Calculated properties

r2SCAN+rVV10 run on noncrystalline Ta₂O₅ surface with 4.7 OH per 100 Å², etch step *Ta + *OH + HF(g) + NH3(g) → *Ta-F + H2O(g) + NH3(g) (HF turning OH into H2O, with NH3 as the proton's relay), at a site with one Ta that starts bonded to O at 1.88, O at 1.89, O at 1.90, O at 1.91 and O at 2.05 Å, 1.27 nm² cell (remark: not checked against measurements; a higher saddle may lie on the way; one patch of a glass that a learned potential made; the saddle covers only a later part of the step; the surface is metastable, as it has a lower form) finished: kinetic barrier from the starting point of the reaction pathway = 0.02 eV, TS energy relative to isolated reactants = -2.00 eV